{"compound": "oxygen interstitial in an asymmetric Σ27 CSL boundary of fcc copper, misorientation angle 35.4°, boundary planes (1 -4 1)/(-11 -4 5)", "system": "site ranked 1 of 91 by stability with a machine-learned interatomic potential (1 = most stable), 1.23 solute atoms/nm²", "method": "r²SCAN", "closest O-Cu approach [Å]": 1.98, "O solute Bader net charge [e]": -1.10, "V_Vor of solute O [Å³]": 10.0}